First-principles data

With r²SCAN+U, we obtain for BaYCuCoO5 (space group P4mm) a nearest neighbours (Co–O) of 1.78 Å, a nearest neighbours (Cu–O) of 1.94 Å, a nearest neighbours (Y–O) of 2.36 Å and a nearest neighbours (Ba–O) of 2.76 Å.

Calculations on Sr4HfTi3O12 (space group Cmmm) with r2SCAN yield a nearest neighbours (Ti–O) of 1.90 Å, a nearest neighbours (Hf–O) of 1.99 Å and a nearest neighbours (Sr–O) of 2.68 Å.

Calculations on the barium europium cobalt oxide BaEu2CoO5 (space group Immm) with r²SCAN+U yield a nearest neighbours (Co–O) of 1.89 Å, a nearest neighbours (Eu–O) of 2.33 Å and a nearest neighbours (Ba–O) of 2.94 Å.

With r2SCAN, we obtain for Ti6TaCo5 intermetallic (space group Immm) a nearest neighbours (Ti–Co) of 2.56 Å and a nearest neighbours (Ti–Ta) of 2.66 Å.

Calculations on Ba2CdBi2 intermetallic (space group Cmc2_1) with r²SCAN+rVV10 yield a nearest neighbours (Cd–Bi) of 2.99 Å and a nearest neighbours (Ba–Bi) of 3.43 Å.

Calculations on the zirconium manganese phosphide Zr2Mn4P3 (space group P-62m) with r2SCAN yield a nearest neighbours (Mn–P) of 2.19 Å and a nearest neighbours (Zr–P) of 2.64 Å.

With r2SCAN, we obtain for Ca2MnAu4Ga3 intermetallic (space group P-4m2) a nearest neighbours (Au–Ga) of 2.50 Å, a nearest neighbours (Mn–Au) of 2.65 Å and a nearest neighbours (Ca–Ga) of 3.30 Å.

Calculations on SrAc2H4S2 (space group I4/mmm) with r2SCAN yield a nearest neighbours (Sr–H) of 2.52 Å, a nearest neighbours (Ac–H) of 2.64 Å and a nearest neighbours (Ac–S) of 3.05 Å.

With r²SCAN+U, we obtain for the rubidium copper nickel fluoride Rb2Cu3NiF12 (space group R-3m) a nearest neighbours (Cu–F) of 1.88 Å, a nearest neighbours (Ni–F) of 1.98 Å and a nearest neighbours (Rb–F) of 3.02 Å.

With r²SCAN+rVV10, we obtain for the thallium lanthanum titanium sulfide TlLaTiS4 (space group P2_1/m) a nearest neighbours (Ti–S) of 2.24 Å, a nearest neighbours (La–S) of 2.90 Å and a nearest neighbours (Tl–S) of 3.17 Å.

With r2SCAN, we obtain for FeAsTe (space group P2_1) a nearest neighbours (Fe–As) of 2.33 Å and a nearest neighbours (Fe–Te) of 2.46 Å.

With r2SCAN, we obtain for Hf6CoSn2 intermetallic (space group P-62m) a nearest neighbours (Hf–Co) of 2.55 Å and a nearest neighbours (Hf–Sn) of 2.98 Å.

With r2SCAN, we obtain for SrYb2(PO4)2·2H2O (space group C2/m) a nearest neighbours (H–O) of 0.97 Å, a nearest neighbours (P–O) of 1.53 Å, a nearest neighbours (Yb–O) of 2.34 Å and a nearest neighbours (Sr–O) of 2.54 Å.

With r2SCAN, we obtain for Ca2Os2Si2C (space group C2/m) a nearest neighbours (Os–C) of 1.88 Å, a nearest neighbours (Os–Si) of 2.40 Å and a nearest neighbours (Ca–C) of 2.67 Å.

With r2SCAN, we obtain for TlLuP2S6 (space group P2_1) a nearest neighbours (P–S) of 1.98 Å, a nearest neighbours (Lu–S) of 2.78 Å and a nearest neighbours (Tl–S) of 3.17 Å.

With r²SCAN+rVV10, we obtain for the barium calcium platinum antimonide Ba2CaPt4Sb3 (space group P-4m2) a nearest neighbours (Pt–Sb) of 2.65 Å, a nearest neighbours (Ca–Pt) of 2.80 Å and a nearest neighbours (Ba–Pt) of 3.50 Å.

With r2SCAN, we obtain for the scandium zinc phosphide Sc2ZnP (space group Amm2) a nearest neighbours (Zn–P) of 2.47 Å and a nearest neighbours (Sc–P) of 2.73 Å.

With r2SCAN, we obtain for AgZn3 intermetallic (space group P-6m2) a nearest neighbours (Zn–Zn) of 2.67 Å and a nearest neighbours (Ag–Zn) of 2.75 Å.

With r2SCAN, we obtain for CaLaInGa intermetallic (space group F-43m) a nearest neighbours (Ca–Ga) of 3.31 Å and a nearest neighbours (La–In) of 3.31 Å.

With r2SCAN, we obtain for Zr2Bi (space group C2/m) a nearest neighbours (Zr–Bi) of 3.03 Å.

With r2SCAN, we obtain for InSbO4 (indium antimonate) (space group I4_1md) a nearest neighbours (Sb–O) of 1.94 Å and a nearest neighbours (In–O) of 2.08 Å.

With r2SCAN, we obtain for the sodium zirconium sulfide Na2ZrS3 (space group C2/m) a nearest neighbours (Zr–S) of 2.57 Å and a nearest neighbours (Na–S) of 2.74 Å.

With r2SCAN, we obtain for the strontium rhodium ruthenium oxide Sr3RhRu2O9 (space group P-3m1) a nearest neighbours (Ru–O) of 1.94 Å, a nearest neighbours (Rh–O) of 2.00 Å and a nearest neighbours (Sr–O) of 2.77 Å.

Calculations on Ca7RhN6 (space group Ibam) with r2SCAN yield a nearest neighbours (Rh–N) of 1.99 Å and a nearest neighbours (Ca–N) of 2.33 Å.